Computed values

ωB97M-V//PBE0-D3(BJ) predicts that the gas-phase reaction TeH(hmds) → TeH + hmds (hmds: bis(trimethylsilyl)amido) (remark: not checked against measurements; spin-orbit coupling is treated only roughly) has a bond dissociation enthalpy at 298 K of 224.8 kJ mol⁻¹, a free energy change ΔG for the reaction at 298 K, 1 bar of 173 kJ mol⁻¹, a free energy change ΔG for the reaction at 500 K, 1 bar of 139 kJ mol⁻¹ and a free energy change ΔG for the reaction at 700 K, 1 bar of 105 kJ mol⁻¹.
HISS gives a pristine Al–O bond near the a-Al2O3/bixbyite In2O3(001) interface (2.0 Å into the amorphous Al2O3 from interface 2, total charge 0, reaction: Al-O + H2 → Al-H + H-O) (remark: one path at one site in one model; may include a change elsewhere in the stack; not checked against measurements) an EIS − E(site⁰) − E(H2, gas) of 1.91 eV, a saddle-point energy relative to the neutral site and H2 at infinite separation of 2.37 eV and an EFS − E(site⁰) − E(H2, gas) of 1.68 eV.
RPBE ΔSCF on r²SCAN+rVV10 geometries gives a Hf atom (in C10H10ClHf; bonded to 10 C and Cl, and to 3 Ru of the surface) of reacted HfCp2Cl2 (split into C10H10ClHf (on Ru) and Cl (on Ru)) on bare Ru(0001) (coverage 0.99 per nm²) (remark: its lab check passed, but had no case like this; its calibration, in a metal, may not carry over; other products may be lower; less sure for a transition metal in a compound) a Hf 4f7/2 core-electron binding energy (CEBE) from EF on a scale anchored to one measured line of 15.55 eV.
transition-state theory on optB88-vdW//r²SCAN+rVV10 gives the reaction N-H* + SiMe(NMe2)3 → N-SiMe(NMe2)2* + HNMe2 (SiMe(NMe2)3 = tris(dimethylamino)(methyl)silane) on a-Si3N4 with 4.3 NH2/nm² and 4.3 NH/nm² (1.16 nm² cell, gas at 10 Pa) (remark: r2SCAN+rVV10 missed its lab check on sticking probabilities; its edge-sharing tetrahedra may be unusually reactive; one patch of a glass that a learned potential made; the slab has a lower form) a log10 of the site-normalized net reaction rate in s⁻¹ at 150 °C, with competing channels neglected of -11.4, a log10 of the site-normalized net reaction rate in s⁻¹ at 250 °C, with competing channels neglected of -10.0, a log10 of the site-normalized net reaction rate in s⁻¹ at 350 °C, with competing channels neglected of -8.9 and a log10 of the site-normalized net reaction rate in s⁻¹ at 450 °C, with competing channels neglected of -8.2.
transition-state theory with Eckart tunneling on r²SCAN-D4//ωB97X-D3(BJ) gives the gas-phase protolysis WOCl4 + CH3OH → WO(CH3O)Cl3 + HCl (remark: the same calculation in ωB97M-V missed its lab check on rates) a decadic logarithm of the reaction rate constant in cm³ per molecule per second at 100 °C in the high-pressure limit of -12.5, a decadic logarithm of the reaction rate constant in cm³ per molecule per second at 200 °C in the high-pressure limit of -12.8, a decadic logarithm of the reaction rate constant in cm³ per molecule per second at 300 °C in the high-pressure limit of -13.0 and a decadic logarithm of the reaction rate constant in cm³ per molecule per second at 400 °C in the high-pressure limit of -13.1.
DD-RSH-CAM gives As on Si's site in alpha-quartz SiO2 in P3221 (remark: this method missed its lab check) a most positive stable charge state of 1 e and a q_min (lowest stable charge state) of -1 e.
RPBE on r²SCAN geometries predicts that migration of the zinc interstitial in WN (tungsten mononitride) in Pm-3m (remark: not checked against measurements) has a migration energy for three-dimensional diffusion of 4.82 eV and a transition-state solution energy of Zn, highest saddle, vs. elemental bulk Zn of 6.76 eV.
RPBE gives Mo on Co's site at the prismatic ⟨a⟩ edge dislocation in Co in P63/mmc (Burgers vector 1/3⟨11-20⟩, line along [0001], glide plane (1-100), one defect per 8.2 Å of line) a shortest interatomic distance to Mo in the bulk crystal of 2.54 angstrom, a Lowdin charge of Mo, bulk of -0.10 e and a local magnetic moment of Mo in the bulk host (Hirshfeld partitioning) of 0.69 Bohr magnetons.
PBEsol ΔSCF on HSE06 geometries predicts that a Si atom (bonded to 1 O at 1.57 Å and 3 N at 1.67 to 1.89 Å; 2.5 Å from the defect's centre; 0.4 Å into the amorphous Si3N4 from the interface) at an O vacancy (charge +2; 1.4 Å into the amorphous SiO2 from the interface) in a stack of SiO2 on Si3N4 (remark: atoms' shifts narrowly missed their lab check; one small model of the interface; the frozen core made Si's shifts 12% too large in test molecules) has a Si 2p core-level shift relative to the same atom in the defect-free structure of 1.21 eV, an initial-state Si 2p binding energy shift relative to the same atom in the defect-free structure of 1.37 eV and a core-hole screening contribution to the Si 2p shift with respect to the same atom in the absence of the defect of -0.16 eV.
PBEsol (partly with r²SCAN force constants) + T-matrix and Boltzmann transport gives iridium substituting for carbon in 4H-silicon carbide (4H polytype, quasi-cubic (k) C site, charge +1, no free-carrier scattering, 1e20 defects/cm³, averaged over directions) (remark: the same calculation in r2SCAN missed its lab check on dopants that give free carriers; the defect's scattering is probably a little low; from a small supercell, whose images affect the defect strongly) a LTC at 300 K with the defect modelled solely by changes in interatomic force constants of 220 W/m-K.
hybrid DFT (HSE06) gives fluorine substituting for oxygen in o-hafnium oxide in Pca21 (on the O site with 3 Hf neighbours at a mean 2.10 Å, net spin 0 μB at charge +1 and 1 μB at charge 0) (remark: one charge is never the lowest (negative U); such values missed their lab check) a Franck–Condon relaxation energy in charge state +1 after a vertical transition from charge state 0 of 1.25 eV, a Huang–Rhys factor on the q = +1 potential energy surface, starting from the q = 0 structure of 34, a ħΩ (charge +1, +1/0 configuration coordinate) of 31 meV, a ħΩ (charge 0, +1/0 configuration coordinate) of 29 meV and a luminescence band width at 0 K for capture of a hole by the defect with charge 0 of 0.56 eV.
transition-state theory on rev-vdW-DF2//r²SCAN+rVV10 gives MoCl5 adsorbed on O-terminated TiN(111) with 1 ML O on the sites of the next N layer and H on 1/3 of the O atoms (0.93 nm² cell) (remark: not checked against measurements; includes a rearrangement of the surface) an Arrhenius activation energy Ea,des for desorption of the intact molecule, T = 250 °C of 1.54 eV, a 150 °C rate constant for desorption as the intact molecule, as log10(k/s⁻¹) of -0.5, a 250 °C rate constant for desorption as the intact molecule, as log10(k/s⁻¹) of 3.0, a 350 °C rate constant for desorption as the intact molecule, as log10(k/s⁻¹) of 5.4 and a 450 °C rate constant for desorption as the intact molecule, as log10(k/s⁻¹) of 7.1.
rev-vdW-DF2//r²SCAN+rVV10 predicts that the etch step (*Ge)SiCl3 + Cl2(g) → *GeCl + SiCl4(g) (Cl2 breaking the last Si-Ge back bond; once the site has reacted with 2 Cl2; Ge in place of two of the site's Si neighbours) on Si(100) 2×1 with both atoms of every dimer bearing one Cl (1.18 nm² cell) (remark: not checked against measurements; includes the strain of a crowded layer) has a ΔE (separated reactants → separated products) of -3.67 eV.
optB88-vdW//rev-vdW-DF2 predicts that the decomposition of chemisorbed or physisorbed CH3CH2CH2 to surface-bound CH3CHCH2 and H on Al/Co-terminated CoAl(110) (remark: the same calculation in rev-vdW-DF2 missed its lab check) has an activation energy from the adsorbed reactant of 0.21 eV.
r²SCAN+rVV10 predicts that substrate-free 1L 2H-MoS2 with one P adatom (remark: the same atoms are lower as another defect; not checked against measurements) has a formation energy when neutral (from black P) of 2.77 eV.
r²SCAN-D4//ωB97X-D3(BJ) predicts that the gas-phase ion-pair formation e⁻ + TiCp(OMe)3 → Ti(OMe)3⁺ + Cp⁻ + e⁻ (remark: not checked against measurements) has a thermochemical threshold at 0 K of 7.79 eV.
HSE06 on r²SCAN geometries gives an O atom (neighbours Zn at 1.97 Å (which has 4 O), In at 2.12 Å (6 O), In at 2.20 Å (4 O), In at 2.39 Å (6 O); 3.05 Å from the defect) at an O vacancy (charge +1; the missing O was bonded to 2 In and 1 Zn; nearest metals In at 1.6 Å, Zn at 2.1 Å, In at 2.5 Å, In at 2.6 Å and Zn at 2.7 Å) in amorphous In-Zn oxide (In:Zn = 5:1) (remark: a learned potential made the glass; it may ionize in a larger cell; this form is never the stable one in HSE06) an integrated s spin density within the atom's PAW sphere of 0.008 electrons and an α minus β p-electron population in the atom's PAW sphere of 0.070 electrons.
hybrid DFT (HSE06) predicts that near-interfacial V_O defect with one F atom added, a-HfO2 on a-InGaZn4O7 (0.1 Å into the amorphous InGaZn4O7 from interface 2) (remark: one site in one model) has a total spin magnetization in charge state +1 of 0.00 Bohr magnetons, a shortest interatomic distance from the F atom to a bonded neighbour, Hf, charge state +1 of 2.063 angstrom and an IAO atomic charge of F for the defect in charge state +1 of -0.52 e.
LAK on r²SCAN geometries gives Al-doped ZnO (P63mc, 2.78% of Zn sites substituted, 1.2×10²¹ cm⁻³) (periodic array of neutral dopants, at the undoped r2SCAN lattice, no spin-orbit coupling) (remark: the same calculation in HSE06 missed its lab check) a calculated Eg(doped) − Eg(undoped), taken between host-like band edges of -0.006 eV.
r²SCAN-D4//ωB97X-D3(BJ) predicts that the gas-phase dissociative ionization e⁻ + Si(NEt2) → Si + NEt2⁺ (rearranged) + 2 e⁻ (remark: not checked against measurements) has a thermochemical threshold at 0 K of 9.00 eV.
rev-vdW-DF2//r²SCAN+rVV10 gives the reaction [C4H10N]* + HfCl4 → Cl* + [C4H10N]HfCl3 at a full inhibitor layer of butylamine (bound by BuNH2 → C4H10N* + ½ H2; 6.1 per nm²) on pristine Cu(111) (1.48 nm² cell) (remark: not checked against measurements; from a constrained structure, not a true saddle) an apparent barrier (transition state vs. separated reactants) of 2.55 eV and a surface reaction barrier starting from the adsorbed state of 2.81 eV.
DFT (PBEsol) predicts that diffusion of indium-site gallium via indium vacancies in bixbyite indium oxide in Ia-3 (path: the lowest for long-range travel, charge -3) (remark: not checked against measurements) has a migration barrier Em of 1.83 eV.
r²SCAN-D4//ωB97X-D3(BJ) gives electron-impact dissociative attachment of NbO2Cl gas forming NbOCl and O⁻ (remark: not checked against measurements) a thermochemical threshold at 0 K of 5.34 eV.
binary-encounter-Bethe (BEB) theory on Hartree-Fock orbitals with an ωB97M-V threshold predicts that gaseous acnac (name: the neutral radical of the 4-methylamino-3-penten-2-onato ligand) (remark: not checked against measurements) has a σ_ion (total, electron impact, 10 eV) of 0.111 Å², a σ_ion (total, electron impact, 12 eV) of 0.416 Å², a σ_ion (total, electron impact, 15 eV) of 1.42 Å², a σ_ion (total, electron impact, 20 eV) of 4.58 Å², a σ_ion (total, electron impact, 30 eV) of 10.0 Å² and a σ_ion (total, electron impact, 50 eV) of 15.0 Å².